GFN1-xTB (tight binding) predicts that In2GaAlP4 [Pm] (uniaxial strain ∥ [010]: -2%) has a strain energy of 2.598 meV per atom and a σ_uniaxial (tensile > 0) of -1.772 GPa.

optB86b-vdW gives In2Si2O7 [C2/m] (+1% uniaxial strain along [001]) a strain energy of 0.414 meV per atom and a σ_uniaxial (tensile > 0) of 1.428 GPa.

DFT-r2SCAN gives LiCaCoH6 [F-43m] (+2% biaxial strain in the (110) plane, other dimensions held) a strain energy of 2.376 meV per atom and a mean in-plane normal stress in the tension-positive convention of 2.103 GPa.

DFT-PBEsol gives Li2Ga2Se3Te [C2] (-1% biaxial strain parallel to (010)) a strain energy of 0.811 meV per atom and a mean in-plane normal stress in the tension-positive convention of -0.537 GPa.

GFN1-xTB (tight binding) predicts that BN [Fmm2] (+5.4% shear strain between [001] and [010]) has a strain energy of -0.004 meV per atom and a shear stress of -0.001 GPa.

DFT (LDA) gives Sn3TeSe5 [R3] (-1.5% biaxial strain in the (0001) plane) a strain energy of 3.951 meV per atom and a mean in-plane normal stress in the tension-positive convention of -1.675 GPa.

spline MEAM (force field) gives wolfram [Im-3m] (uniaxial strain ∥ [110]: +0.75%) a strain energy of 1.154 meV per atom and a σ_uniaxial (tensile > 0) of 3.034 GPa.

rSCAN predicts that ZnTe [P6422] (+2.25% shear strain between [0001] and [1-100]) has a strain energy of 1.097 meV per atom and a shear stress of 0.695 GPa.

DFT-r2SCAN gives Ba2MgCdZn2Se6 [C2/m] (-1.6% biaxial strain parallel to (010)) a strain energy of 2.843 meV per atom and a mean in-plane normal stress in the tension-positive convention of -1.121 GPa.

DFT-PBEsol gives half-Heusler lithium zinc arsenide [F-43m] (uniaxial strain ∥ [110]: -1%) a strain energy of 0.743 meV per atom and a σ_uniaxial (tensile > 0) of -1.113 GPa.

PET-OMAD-S (machine-learned potential) predicts that 15R-zinc(II) sulfide [R3m] (uniaxial strain ∥ [1-100]: -1.5%) has a strain energy of 1.315 meV per atom and a σ_uniaxial (tensile > 0) of -1.429 GPa.

vdW-DF-cx predicts that wolframite-type scandium orthotantalate [P2/c] (uniaxial strain ∥ [010]: -3%) has a strain energy of 4.955 meV per atom and a σ_uniaxial (tensile > 0) of -4.598 GPa.